Crystal; Space group; Functional; Formation energy [eV/atom]; measured
Ga4B39N32; P-3m1; r²SCAN; -1.12; -
Fe8Co3Ni; P-3m1; r²SCAN; -0.09; -
TlOH; R3m; optB86b-vdW; -0.79; TlOH (phase not stated): formation enthalpy -238.9 kJ/mol, or -0.8253 eV/atom (298 K)
Cu2ZnNiO4; C2/m; r2SCAN+U; -1.09; -
V2Ti3O9; C2/c; r2SCAN+U; -3.01; -
filled skutterudite Fe4CeP12; Im-3; r²SCAN; -0.60; -
Ruddlesden–Popper V3Sr4O10; -; r²SCAN; -3.04; -
Ru3Ti3P2S; P-6; r2SCAN+rVV10; -1.03; -
PbCsSb; P3m1; r²SCAN; -0.45; -
monoclinic MoGd2O6; -; r²SCAN; -3.15; -
Rh2ScTmTe2; P2_1/m; r2SCAN+rVV10; -1.02; -
BiSnMnBa; I4/mmm; r2SCAN+rVV10; -0.53; -
Ni3B; Pnma; r²SCAN; -0.24; formation enthalpy -88.9 kJ/mol (orthorhombic, 298 K)
GaPtTiLi; F-43m; HSE06; -0.91; -
Ti3Sc2YB12; P6/mmm; r²SCAN; -0.94; -
kesterite SnCdAg2S4; -; r2SCAN+rVV10; -0.44; SnCdAg2S4 (phase not stated): formation enthalpy -383.3 kJ/mol (298 K)